Within r2SCAN+D3(BJ), Ta2SiSeTe (space group P3m1) (+2% uniaxial strain along [1-100], other dimensions held) is found to have a mean distance to the nearest neighbour of 2.599 Å, a shortest distance from Te to its first shell of neighbours of 2.833 Å and a longest distance from Te to its first shell of neighbours of 2.845 Å.